First-principles data

[HSE06] diamond (C), complex of Mg at a substitutional site and Si at a substitutional site, charge -1, spin 1/2, about Cs symmetry, nucleus: Mg with 9 C at 1.80 to 2.22 Å and 1 Si at 2.22 Å, part of the defect, 1.8 Å from the atom with the most spin (remark: the isotropic part lacks core polarization): A_iso(²⁵Mg) = 4.95 MHz, ²⁵Mg axial hyperfine parameter b (A∥ = a + 2b) = -2.17 MHz
[DD-PBE0 on HSE06 geometries] 3C-SiC (F-43m), Mg on Si's site, 3C polytype, charge +1, spin 3/2, about Td symmetry, nucleus: Mg with 4 C at 2.13 Å, part of the defect, 2.13 Å from the atom with the most spin (remark: the isotropic part lacks core polarization): A_iso(²⁵Mg) = 9.23 MHz, ²⁵Mg axial hyperfine parameter b (A∥ = a + 2b) = 0.00 MHz
[HSE06] MgO, complex of Ga replacing Mg and a H interstitial defect, charge +1, spin 1/2, about C4v symmetry, nucleus: Mg with 6 O at 2.08 to 2.12 Å, 4.46 Å from the atom with the most spin, mean of 4 alike (remark: this charge is never the stable one; the isotropic part lacks core polarization): A_iso(²⁵Mg) = -3.30 MHz, ²⁵Mg axial hyperfine parameter b (A∥ = a + 2b) = -0.27 MHz
[HSE06] wurtzite GaN (P63mc), Mg on Ga's site next to Mn on Ga's site, charge -1, spin 2, about Cs symmetry, nucleus: Mg with 4 N at 2.03 to 2.09 Å, part of the defect, 3.13 Å from the atom with the most spin (remark: the isotropic part lacks core polarization): A_iso(²⁵Mg) = -0.44 MHz, ²⁵Mg axial hyperfine parameter b (A∥ = a + 2b) = -0.15 MHz
[r²SCAN on HSE06 geometries] tetragonal SrTiO3 (I4/mcm, No. 140), complex of F replacing O and Mg replacing Ti, charge 0, spin 1/2, on the O site with 4 Sr and 2 Ti at a mean 2.49 Å, about C1 symmetry, nucleus: Mg with 5 O at 1.99 to 2.04 Å and 1 F at 2.02 Å, part of the defect, 2.04 Å from the atom with the most spin (remark: this charge is never the stable one; some of the distortion may be the host's own; the isotropic part lacks core polarization): A_iso(²⁵Mg) = 1.95 MHz, ²⁵Mg axial hyperfine parameter b (A∥ = a + 2b) = -0.18 MHz
[PBEsol on HSE06 geometries] α-Al2O3 (R-3c), Mg on Al's site next to N on O's site, charge +3, spin 1/2, about C1 symmetry, nucleus: Mg with 5 O at 1.89 to 2.16 Å and 1 N at 2.11 Å, part of the defect, 2.11 Å from the atom with the most spin (remark: the isotropic part lacks core polarization): A_iso(²⁵Mg) = 0.65 MHz, ²⁵Mg axial hyperfine parameter b (A∥ = a + 2b) = -0.62 MHz
[r²SCAN on HSE06 geometries] HfO2 (Pca21), Mg on Hf's site next to Mg on Hf's site, charge -1, spin 1/2, about C1 symmetry, nucleus: Mg with 7 O at 1.95 to 2.35 Å, part of the defect, 2.06 Å from the atom with the most spin (remark: this charge is never the stable one; the electron may be partly the host's own; the isotropic part lacks core polarization): A_iso(²⁵Mg) = 0.92 MHz, ²⁵Mg axial hyperfine parameter b (A∥ = a + 2b) = -0.28 MHz
[DD-PBE0 on HSE06 geometries] β-Si3N4 (P63/m, No. 176), complex of Hf replacing Si and Mg replacing Si, charge -1, spin 1/2, about Cs symmetry, nucleus: Mg with 4 N at 1.90 to 2.01 Å, part of the defect, 2.01 Å from the atom with the most spin (remark: the isotropic part lacks core polarization): A_iso(²⁵Mg) = 2.63 MHz, ²⁵Mg axial hyperfine parameter b (A∥ = a + 2b) = -0.20 MHz
[PBEsol on HSE06 geometries] AlN, complex of Li replacing Al and Mg replacing Al, charge -1, spin 1, about Cs symmetry, nucleus: Mg with 4 N at 2.01 to 2.05 Å, part of the defect, 2.02 Å from the atom with the most spin (remark: the isotropic part lacks core polarization): A_iso(²⁵Mg) = 1.56 MHz, ²⁵Mg axial hyperfine parameter b (A∥ = a + 2b) = -0.30 MHz
[PBEsol on HSE06 geometries] ordered Hf0.5Zr0.5O2 (Pc, No. 7), complex of Mg replacing Hf and Y replacing Hf, polar orthorhombic phase, Hf and Zr in alternate (001) planes, charge 0, spin 1/2, about C1 symmetry, nucleus: Mg with 6 O at 1.98 to 2.32 Å, part of the defect, 3.04 Å from the atom with the most spin (remark: a lower, rearranged state exists; the isotropic part lacks core polarization): A_iso(²⁵Mg) = 0.25 MHz, ²⁵Mg axial hyperfine parameter b (A∥ = a + 2b) = -0.10 MHz
[DD-PBE0 on HSE06 geometries] alpha-quartz SiO2, complex of Mg replacing Si and Sn replacing Si, charge -1, spin 1/2, about C1 symmetry, nucleus: Mg with 4 O at 1.82 to 2.01 Å, part of the defect, 2.01 Å from the atom with the most spin (remark: HSE06, which gave the structure, may spread the hole too far; the isotropic part lacks core polarization): A_iso(²⁵Mg) = 3.98 MHz, ²⁵Mg axial hyperfine parameter b (A∥ = a + 2b) = -0.18 MHz
[r²SCAN on HSE06 geometries] monoclinic ZrO2 (P21/c, No. 14), complex of C replacing O and Mg replacing Zr, charge +1, spin 1/2, on the O site with 3 Zr at a mean 2.09 Å, about C1 symmetry, nucleus: Mg with 4 O at 1.95 to 2.05 Å and 1 C at 2.10 Å, part of the defect, 2.1 Å from the atom with the most spin (remark: this charge is never the stable one; the isotropic part lacks core polarization): A_iso(²⁵Mg) = -40.6 MHz, ²⁵Mg axial hyperfine parameter b (A∥ = a + 2b) = -3.25 MHz
[DD-PBE0 on HSE06 geometries] InP, complex of Mg replacing In and antisite P on the In sublattice, charge 0, spin 1/2, about C1 symmetry, nucleus: Mg with 4 P at 2.50 to 2.64 Å, part of the defect, 4.78 Å from the atom with the most spin (remark: the isotropic part lacks core polarization): A_iso(²⁵Mg) = 0.32 MHz, ²⁵Mg axial hyperfine parameter b (A∥ = a + 2b) = -0.03 MHz